Calculated properties

Q: What does optB88-vdW give for zirconium on the indium site in InAs (substituted fraction x = 1/27) (remark: doubtful: it includes the strain energy of another functional's geometry)?
A: The substitution energy is -0.3 eV.

Task: estimate the PET-OMat-S+D3(BJ) (machine-learned potential) result for zirconium on the hafnium site in monoclinic HfTiSi2O8 [Pm, no. 6] (substituted fraction x = 1/4).
Answer: substitution energy 0.5 eV

Q: What does rVV10 give for carbon on the selenium site (site 1 of 2) in epsilon-GaSe (substituted fraction x = 1/16) (remark: doubtful)?
A: The substitution energy is 3.7 eV.

Q: What does HSE06 give for platinum on the ruthenium site in tetragonal Zr2RuZn [P4/mmm, no. 123] (substituted fraction x = 1/8)?
A: The substitution energy is 0.0 eV.

Task: estimate the r2SCAN result for phosphorus on the selenium site in trigonal W2S3Se [P3m1, no. 156] (substituted fraction x = 1/4) (remark: doubtful: it includes the strain energy of another functional's geometry).
Answer: substitution energy 1.3 eV

Q: What does r2SCAN give for Li substituting for Cu (next to 10 Cu and 2 In) in Cu7In [Fm-3m] (1 in 28)?
A: The substitution energy is -0.3 eV.

Q: What does r2SCAN+SOC give for lead on the germanium site (site 1 of 3) in trigonal RhGe4 [P3_121, no. 152] (substituted fraction x = 1/24) (remark: doubtful: it includes the strain energy of another functional's geometry)?
A: The substitution energy is 0.9 eV.

Q: What does HSE06 give for antimony on the tin site (site 2 of 4) in monoclinic Sn4SiGe5 [Cm, no. 8] (substituted fraction x = 1/12)?
A: The substitution energy is 0.7 eV.

Task: estimate the HSE06 result for arsenic on the tellurium site (site 1 of 2) in monoclinic Y4SiGeTe2 [P2/m, no. 10] (substituted fraction x = 1/8).
Answer: substitution energy 0.9 eV

Task: estimate the r2SCAN result for arsenic on the tin site in cubic Ba2SnBiO6 [Fm-3m, no. 225] (substituted fraction x = 1/4) (remark: doubtful).
Answer: substitution energy 1.1 eV

Q: What does PBEsol give for silver on the iridium site in D019 WIr3 (substituted fraction x = 1/18)?
A: The substitution energy is 2.2 eV.

Task: estimate the PBEsol result for Si substituting for Zn in ZnV2O4 [I41/amd] (1 in 4) (remark: not the ground state; doubtful).
Answer: substitution energy -1.8 eV

Task: estimate the HSE06 result for gallium on the tin site (site 2 of 2) in tetragonal CaLaRu2Sn2 [P4mm, no. 99] (substituted fraction x = 1/8) (remark: doubtful: it includes the strain energy of another functional's geometry).
Answer: substitution energy 0.1 eV

Q: What does PBEsol give for Mn substituting for Cr (14-fold site) in V4MoCr3 [Pmmm] (1 in 12)?
A: The substitution energy is -0.5 eV.

Task: estimate the AM05 result for boron on the carbon site (next to 1 Si and 3 W) in trigonal NbWSi2C4 [P3m1, no. 156] (substituted fraction x = 1/16) (remark: doubtful: it includes the strain energy of another functional's geometry).
Answer: substitution energy 0.5 eV

Task: estimate the r2SCAN+rVV10 result for titanium on the tungsten site in D019 WCo3 [P6_3/mmc, no. 194] (substituted fraction x = 1/6).
Answer: substitution energy -1.2 eV

Q: What does PBEsol give for zinc on the calcium site in pyrochlore Ca2Ta2O7 (substituted fraction x = 1/8)?
A: The substitution energy is 4.0 eV.

Q: What does HSE06 give for bismuth on the calcium site in trigonal SrCa2As2 [P-3m1, no. 164] (substituted fraction x = 1/12) (remark: doubtful: it includes the strain energy of another functional's geometry)?
A: The substitution energy is 2.7 eV.

Task: estimate the MACE-MPA-0+D3(BJ) (machine-learned potential) result for Se substituting for O (5-fold site) in Mg6ZrO8 [Fm-3m] (1 in 32).
Answer: substitution energy 5.2 eV

Task: estimate the r2SCAN+rVV10 result for silicon on the germanium site (5-fold site) in tetragonal LaRuGe3 [I4mm, no. 107] (substituted fraction x = 1/15).
Answer: substitution energy 0.0 eV

Task: estimate the PET-OMat-S (machine-learned potential) result for Fe substituting for Ru in MoRu2Ni [P4/mmm] (1 in 16).
Answer: substitution energy 0.0 eV

Task: estimate the vdW-DF3-opt2 result for niobium on the tantalum site in D022 TaPd3 (substituted fraction x = 1/9) (remark: doubtful: it includes the strain energy of another functional's geometry).
Answer: substitution energy 0.2 eV

Q: What does r2SCAN give for strontium on the calcium site in monoclinic Ba3Ca [C2/m, no. 12] (substituted fraction x = 1/8)?
A: The substitution energy is -0.1 eV.

Q: What does LAK give for Ta substituting for W in Mg3WN4 [Pmn21] (1 in 4) (remark: doubtful: it includes the strain energy of another functional's geometry)?
A: The substitution energy is 0.9 eV.

Q: What does r2SCAN give for Mn substituting for Ti (6-fold site) in Ti3Fe4P4 [Immm] (1 in 9) (remark: doubtful: the cells may be in different spin or electronic states, so their differences needn't come from the stated change)?
A: The substitution energy is 1.6 eV.

Task: estimate the r2SCAN+SOC result for zirconium on the lanthanum site in hexagonal La2NiCuGe2 [P-6m2, no. 187] (substituted fraction x = 1/8).
Answer: substitution energy 0.9 eV

Q: What does r2SCAN+D3(BJ)+SOC give for Zn substituting for Ga (site 1 of 3) in InGa3Te4 [P63mc] (1 in 18) (remark: doubtful: it includes the strain energy of another functional's geometry)?
A: The substitution energy is 0.4 eV.

Q: What does r2SCAN give for selenium on the iodine site (5-fold site) in tetragonal Cs3LaI6 [P4_2/m, no. 84] (substituted fraction x = 1/24)?
A: The substitution energy is 2.1 eV.

Q: What does r2SCAN give for bromine on the tellurium site (site 1 of 4) in rhombohedral Cd7Se3Te4 [R3m, no. 160] (substituted fraction x = 1/12)?
A: The substitution energy is 0.3 eV.

Q: What does HSE06 give for lanthanum on the barium site in rhombohedral BaSi2 [R-3m, no. 166] (substituted fraction x = 1/8) (remark: doubtful: it includes the strain energy of another functional's geometry)?
A: The substitution energy is -0.6 eV.

Task: estimate the HSE06 result for platinum on the palladium site (4-fold site) in tetragonal Pd3Te4 [I4_1/amd, no. 141] (substituted fraction x = 1/12) (remark: doubtful: it includes the strain energy of another functional's geometry).
Answer: substitution energy 0.2 eV

Q: What does HSE06 give for arsenic on the tin site in A15 V3Sn (substituted fraction x = 1/8) (remark: doubtful: it includes the strain energy of another functional's geometry)?
A: The substitution energy is -1.8 eV.